Calculated properties

Calculations on inverse perovskite Ca₃SnO with HSE yield a formation energy per atom of -1.7 eV/atom.
With HSE, we obtain for ordered Ta₀.₅Nb₀.₅C(100) in P4/nmm, no. 129 (7.9 Å thick) a theoretical band gap E_g of 0.0 eV.
With GGA-PBEsol, we obtain for a neutral Zn vacancy (site 3 of 4) in Hg₂Zn₄SeTe₅ in Cm, no. 8 (36-atom simulation cell, with respect to the elemental phases) a defect formation enthalpy ΔH_f of 2.0 eV.
With GGA-PBEsol, we obtain for Sb substituting for Mn in tau-MnAl in P4/mmm (1 in 16) a density of states N(E) averaged over approximately E_F ± 0.4 eV of 0.590 states/eV per atom, a spin polarisation near the Fermi level of -35.24 %, a total magnetic moment per cell of 33.63 Bohr magnetons and a largest on-site spin moment of 2.473 Bohr magnetons.
Calculations on the (112̄0) surface plane of Pd-Au-Bi compound PdAuBi₆ in R3̄, no. 148 (3.5 Å thick) with PET-OMAD-S (machine-learned potential) yield a surface energy per unit area of 0.5 J m⁻².
Calculations on a neutral As vacancy in zinc-blende AlAs in F-43m (54-atom cell) with rVV10 (remark: doubtful: the moment doesn't fit the electron count, so bands are partly filled on this k-mesh) yield a total magnetic moment per cell of 0.743 Bohr magnetons and a largest on-site spin moment of 0.031 Bohr magnetons.
With r²SCAN, we obtain for Sr₂RuAgO₆ (strontium ruthenium silver oxide) in R3, no. 146 a largest on-site spin moment of 1.194 Bohr magnetons.
With LDA, we obtain for Al incorporated on the Si sublattice in Sc₄SiAsS₂ in P2/m, no. 10 (1 of 4 replaced) a density of states N(E) averaged over approximately E_F ± 0.4 eV of 0.341 states/eV per atom.
With r²SCAN+rVV10, we obtain for PbBiPO₅ in P1̄, no. 2 (remark: doubtful) a hole effective mass (harmonic mean over directions) of 2.125 m_0.
Calculations on the (10-11) surface of AlB2-type TiB2 in P6/mmm (6.1 Å film) with HSE12s yield a density of states N(E) averaged over approximately E_F ± 0.2 eV of 0.268 states/eV per atom.
With BLYP, we obtain for Cu incorporated on the Al sublattice in gamma TiAl (1 of 16 replaced) a density of states N(E) averaged over approximately E_F ± 0.4 eV of 0.922 states/eV per atom.
With HSE, we obtain for a neutral H interstitial in MnB₂TiO₆ in R3̄, no. 148 (40-atom simulation cell, with respect to the elemental phases) (remark: doubtful: it includes the strain energy of another functional's geometry) a defect formation enthalpy ΔH_f of 1.0 eV.